Simulation summary

r2SCAN run on In5GaAs6 (space group Cm), (010) surface, 13.0 Å film finished: conduction band minimum below the vacuum level = 4.3 eV